{"formula": "TiCo4Au", "sg": "F-43m", "xc": "PBEsol+DMFT", "maximum dynamically screened moment of a d shell in the paramagnetic state [μ_B]": 0.657, "maximum short-time (τ = 0) d-shell moment [μ_B]": 1.629, "quasiparticle mass enhancement": 2.063}
{"formula": "Ga5HfSc2", "sg": "#107", "xc": "optB88-vdW", "density of states within about 0.2 eV of the Fermi energy [states/eV per atom]": 0.484}
{"formula": "Ni4Pt", "sg": "#87", "case": "-4.5% uniaxial strain along [110]", "xc": "hybrid DFT (HSE06)", "magnetic moment per atom [μB per atom]": 0.79}
{"formula": "Ge3BiGaTe6", "sg": "#160", "xc": "r2SCAN+rVV10", "calculated band gap [eV]": 0.00}
{"formula": "Pt10RhIr", "sg": "#139", "case": "+1.5% biaxial strain in the (001) plane", "xc": "hybrid DFT (HSE06)", "volume per atom [Å³ per atom]": 15.0}
{"formula": "Hg3La2Sr", "sg": "#123", "xc": "DFT (r2SCAN)", "wavenumber of the lowest-lying optical phonon at the Brillouin zone centre (negative if imaginary) [cm⁻¹]": 39.28}
{"formula": "wurtzite ZnS", "case": "+2.25% uniaxial strain along [1-100], other dimensions held", "xc": "Stillinger-Weber (force field)", "energy relative to the unstrained structure [meV/atom]": 3.099, "uniaxial stress (+ tensile, − compressive) [GPa]": 2.171}
{"formula": "Pd3FeAg2", "sg": "P4/mmm", "xc": "HSE12", "remark": "doubtful: it relaxed to a cell whose proportions differ from the given one's by over 8%", "magnetic moment per atom [μB per atom]": 0.69}
{"formula": "Al3Cu2PdZrSc2", "sg": "#38", "xc": "DFT-PBEsol", "E_form [eV atom⁻¹]": -0.59}
{"formula": "MoCoSi", "sg": "P-62m", "xc": "DFT (r2SCAN)", "remark": "doubtful", "phonon resistivity ρ_ph perpendicular to c at T = 300 K [μΩ cm]": 111.3, "300 K lattice-scattering resistivity along c [μΩ cm]": 120.2, "electron-phonon coupling parameter": 0.313, "mean free path of electrons at 300 K [nm]": 2.411}
{"formula": "SnCaK2O4", "sg": "#10", "xc": "optB88-vdW", "effective mass of electrons [m0]": 0.35}
{"formula": "Ni2PtRhGe2", "sg": "#99", "xc": "DFT (r2SCAN)", "ρλ along the c-axis [10⁻¹⁶ Ω m²]": 15.86}
{"formula": "CaCu2GeTe4", "sg": "#121", "case": "-0.8% biaxial strain in the (100) plane", "xc": "DFT (r2SCAN)", "remark": "without LO-TO splitting", "highest optical phonon frequency at Γ [cm⁻¹]": 225}
{"formula": "Cu2TlCsBrCl3", "sg": "#1", "xc": "DFT (r2SCAN)", "calculated band gap [eV]": 2.90}
{"formula": "InCu5", "sg": "#155", "xc": "hybrid DFT (HSE06)", "density of states within about 0.2 eV of the Fermi energy [states/eV per atom]": 0.233}
{"formula": "WN2", "sg": "#187", "case": "-1.2% biaxial strain in the (10-10) plane", "xc": "DFT-PBEsol", "remark": "without LO-TO splitting", "highest optical phonon frequency at Γ [cm⁻¹]": 1152}